First-principles data

Formula	Case	Functional	Remark	Result
V_O near an interface of HfO₂/SiO₂/Si(001)	within the amorphous HfO₂ layer, at a distance of 3.5 Å from its first boundary with SiO₂ (interface 2), site with 3 nearest-neighbor Hf	HSE06	one site in one model; shallow levels aren't counted; the defect moves or rebonds away from this site; a lower structure may be missing	stable charge q for EV ≤ EF ≤ EC of Si 2 e
amorphous oxide with a metal composition of In:Ga:Zn = 5:1:6	O vacancy holding one H (charge 0; as H on metal; the missing O was bonded to 3 In and 1 Ga; nearest metals In at 2.2 Å, Ga at 2.5 Å, In at 2.7 Å, In at 2.9 Å and Zn at 3.4 Å)	r²SCAN	not checked against measurements; a learned potential made the glass; it may ionize in a larger cell; this form is never the stable one in HSE06	In, Ga and H hyperfine-induced ESR width (SD of the full spectrum about its centre) 52.9 mT; rms EPR linewidth ΔB_rms (whole pattern, In, Ga and H hyperfine structure, top-contributing nucleus left out) 22.5 mT; effective fraction of the ~160-atom cell over which the spin is delocalised (participation ratio) 0.061
amorphous Al₂O₃ with 7.2 OH per 100 Å² of surface	reaction [C4H10N]* + MoO2Cl2 → Cl* + [C4H10N]MoO2Cl at a full inhibitor layer of butylamine (bound by BuNH2 + OH* → C4H10N* + H2O; 3.6 per nm²), surface cell area 1.11 nm², p = 10 Pa	transition-state theory on rev-vdW-DF2//r2SCAN+rVV10	not checked against measurements; from a constrained structure, not a true saddle; one patch of a glass that a learned potential made; the slab has a lower form; with estimated vibrations	log10 of the rate constant from the adsorbed state in s⁻¹ at 400 °C 1.5
beta-Si₃N₄	N vacancy next to Si on the N site, 3-fold Si-coordinated N site (mean distance 1.73 Å) and 3-fold Si-coordinated N site (mean distance 1.74 Å), total magnetic moment 0 μB for q = +2 and 1 μB for q = +1, metastable configuration for q = +1	HSE06	such values missed their lab check	E(q = +2, Req of q = +1) − E(q = +2, Req of q = +2) 0.94 eV; electron–phonon coupling strength (Huang–Rhys factor) in charge state +2, from the geometry of charge state +1 21; effective vibrational quantum ħΩ at charge +2 along the generalized coordinate Q between charge states +2 and +1 38 meV; E(q = +1, Req of q = +2) − E(q = +1, Req of q = +1) 0.95 eV; electron–phonon coupling strength (Huang–Rhys factor) in charge state +1, from the geometry of charge state +2 21; effective vibrational quantum ħΩ at charge +1 along the generalized coordinate Q between charge states +2 and +1 38 meV